Compound; Symmetry; System; Method; Volume per atom [Å³ per atom]
YSbSe4; P-1; at 0.5 GPa; HSE06+D3(BJ); 26.7
BaAg2Zn; R-3m; -; DFT-HSE06; 27.3
CoNiB2; Pmn21; -; vdW-DF3-opt1; 7.7
Hg1 In4 P4 Se1; R3m, #160; -; DFT-PBEsol; 26.0